Calculated properties

formula & case & theory & d(La–O_carboxyl) [angstrom] & length of the La–O(H) bond [angstrom] & shortest La–O(water) distance [angstrom] & maximum La–O distance to coordinated water [angstrom] \\
\hline
aqueous-phase [La(C2H4NO2)(OH)(H2O)7]+ & tricapped trigonal prismatic, singlet, ligand bound by 1 carboxyl O; ligand, in any protonation state: glycinate & B3LYP-D4/C-PCM with no outer waters & 2.554 & 2.539 & 2.607 & 2.815 \\